Calculated properties

B2GP-PLYP-D3(BJ)//ωB97X-D3(BJ) gives the unimolecular decomposition of MoSF(g) to MoF(g) and S(g) (remark: not checked against measurements) a bond dissociation energy at 0 K of 4.67 eV.